Computed values

- BiCaClO2 (space group I4mm, #107): r²SCAN heat of formation -2.21 eV per atom
- RbSb(BF4)F3 (space group R3): r²SCAN heat of formation -2.89 eV per atom
- AuBiTh (space group P-6m2, #187): r²SCAN+rVV10 heat of formation -0.47 eV per atom
- zinc phosphorus triselenide (Zn2P2Se6) (space group P-1, #2): vdW-DF3-opt2 heat of formation -0.26 eV per atom
- AlCdGaTe4 (space group I-4, #82): r²SCAN heat of formation -0.51 eV per atom
- Li2TaN2 (space group P-3m1): r²SCAN+rVV10 heat of formation -1.04 eV per atom
- Hg3MoO6 (space group R3m): r²SCAN+D4 heat of formation -1.04 eV per atom
- Bi3CuMg2Ti3 (space group P6_3/mcm, #193): r²SCAN+rVV10 heat of formation -0.06 eV per atom
- AgTaO3 (space group P-1): r²SCAN heat of formation -2.19 eV per atom
- B2KO6Ta (space group Pmn2_1, #31): r²SCAN+rVV10 heat of formation -2.79 eV per atom
- LaPdSb (space group F-43m): r²SCAN heat of formation -1.25 eV per atom
- CaHfN2 (space group P4/nmm): HSE heat of formation -1.44 eV per atom